{"compound": "Ba2Au2Sn", "space_group": "Immm, #71", "method": "HSE06 hybrid DFT", "remark": "doubtful: it includes the strain energy of another functional's geometry", "formation energy [eV/atom]": -0.7}
{"compound": "V3W2Al", "space_group": "P4/mmm, #123", "method": "OFR2", "remark": "doubtful: it includes the strain energy of another functional's geometry", "formation energy [eV/atom]": -0.1}
{"compound": "Sr2LaTaO6", "space_group": "P2_1/c, #14", "system": "neutral Ta-on-La antisite (Ta_{La}), 40-atom cell", "method": "DFT (PBEsol)", "remark": "doubtful: the moment doesn't fit the electron count, so bands are partly filled on this k-mesh", "net spin moment of the cell [μB]": 0.826, "largest spin moment on one atom [μB]": 0.215}
{"compound": "SrPd4In", "space_group": "F-43m, #216", "method": "HSE06 hybrid DFT", "density of states within about 0.4 eV of the Fermi level [states/eV per atom]": 0.338, "shear modulus (Hill average) [GPa]": 19.02, "Young's modulus (Hill average) [GPa]": 53.65, "elastic constant C11 [GPa]": 134.0, "elastic constant C12 [GPa]": 83.30, "elastic constant C44 [GPa]": 15.67}
{"compound": "ScHfPd6", "space_group": "P6_3/mmc, #194", "system": "substitutional Mn on the Sc site (Mn_{Sc}), 1 in 4", "method": "r2SCAN meta-GGA", "density of states within about 0.4 eV of the Fermi level [states/eV per atom]": 0.471, "spin polarisation near the Fermi level [%]": 2.00, "net spin moment of the cell [μB]": 4.151, "largest spin moment on one atom [μB]": 4.300}
{"compound": "Ba2CaPt7Al2", "space_group": "C2/m, #12", "system": "substitutional Ga on the Al site (Ga_{Al}), 1 in 6", "method": "r2SCAN meta-GGA", "lattice constant a [Å]": 9.755, "lattice constant b [Å]": 5.635, "lattice constant c [Å]": 9.202, "mean distance from the doped site to its 6 nearest neighbours [Å]": 2.507, "change in volume per atom [%]": 0.072}
{"compound": "Zr2RuPt3Si4", "space_group": "P-4m2, #115", "system": "neutral Pt vacancy (V_{Pt}) (5-fold site), 30-atom cell", "method": "r2SCAN+D3(BJ)-ATM", "density of states within about 0.4 eV of the Fermi level [states/eV per atom]": 0.307}
{"compound": "YPtAu2", "space_group": "I4/mmm", "system": "(100) surface, 6.1 Å film", "method": "DFT (PBEsol)", "surface energy [J/m2]": 1.6}
{"compound": "Sc3HfTiN4", "space_group": "C2/m, #12", "method": "MACE-MPA-0 (machine-learned potential)", "transverse speed of sound in a polycrystal [km/s]": 3.563, "elastic Debye temperature [K]": 509.8}
{"compound": "PdSnSe4", "space_group": "C2/m, #12", "system": "2D sheet, 1 layer", "method": "r2SCAN+D3(BJ)", "electron affinity [eV]": 5.2}
{"compound": "ScPt2In(110) slab", "space_group": "P4/mmm, #123", "system": "17.0 Å film", "method": "r2SCAN meta-GGA", "density of states within about 0.2 eV of the Fermi level [states/eV per atom]": 0.381}
{"compound": "Sn2Ge3", "space_group": "I4_1, #80", "system": "neutral Sn vacancy (V_{Sn}), 30-atom cell", "method": "optPBE-vdW", "density of states within about 0.4 eV of the Fermi level [states/eV per atom]": 0.266}
{"compound": "Rh5Cu(101) slab", "space_group": "P4/mmm, #123", "system": "10.4 Å film", "method": "WC", "density of states within about 0.2 eV of the Fermi level [states/eV per atom]": 1.478}
{"compound": "ScPd5Te", "space_group": "P4/mmm", "system": "Se substituting for Te, 1 in 4", "method": "MACE-MPA-0 (machine-learned potential)", "substitution energy [eV]": 0.3}
{"compound": "CrTi3C2N2", "space_group": "P4mm, #99", "system": "neutral N vacancy (V_{N}) (next to 4 Cr and 2 Ti), 32-atom cell", "method": "r2SCAN meta-GGA", "mean outward shift of the defect site's first shell of neighbours [Å]": 0.038, "largest shift of a host atom [Å]": 0.079}
{"compound": "Co5PdCu2O2", "space_group": "I4/mmm, #139", "method": "DFT (PBEsol)", "formation energy [eV/atom]": 0.0}
{"compound": "Hf4S2Se5Te", "space_group": "Pm, #6", "method": "HISS", "remark": "doubtful", "theoretical widest gap near the Fermi level [eV]": 0.719, "theoretical gap between filled and empty levels [eV]": 0.719}
{"compound": "CsBaIrH6", "space_group": "F-43m, #216", "system": "substitutional Ni on the Ir site (Ni_{Ir}), 1 in 8", "method": "r2SCAN+rVV10", "theoretical widest gap near the Fermi level [eV]": 2.365, "theoretical gap between filled and empty levels [eV]": 0.000}
{"compound": "CaCu4P2", "space_group": "P42/mnm", "system": "(001) surface, 3.7 Å film", "method": "DFT (PBEsol)", "surface energy [J/m2]": 1.2}
{"compound": "CoPt4", "space_group": "I4/m, #87", "method": "MEAM (force field)", "shear modulus (Hill average) [GPa]": 73.05, "Young's modulus (Hill average) [GPa]": 200.6, "elastic constant C11 [GPa]": 345.5, "elastic constant C12 [GPa]": 210.6, "elastic constant C13 [GPa]": 233.5, "elastic constant C33 [GPa]": 326.1}
{"compound": "KLaS2(11-20) slab", "space_group": "R-3m, #166", "system": "12.7 Å film", "method": "HISS+SOC", "remark": "doubtful: it includes the strain energy of another functional's geometry", "surface energy [J/m2]": 0.7}
{"compound": "Pt2Si", "space_group": "I4/mmm", "system": "Zn substituting for Pt, 12.5% Zn", "method": "r2SCAN-L", "density of states within about 0.4 eV of the Fermi level [states/eV per atom]": 0.346}
{"compound": "MgCd4Se2Te3", "space_group": "Cm, #8", "method": "PBEsol+D3(BJ)", "electron effective mass [m_e]": 0.08}
{"compound": "Hf6C3N2O", "space_group": "P-1, #2", "system": "neutral C vacancy (V_{C}) (site 2 of 2), 36-atom cell", "method": "r2SCAN meta-GGA", "mean outward shift of the defect site's first shell of neighbours [Å]": 0.081, "largest shift of a host atom [Å]": 0.102}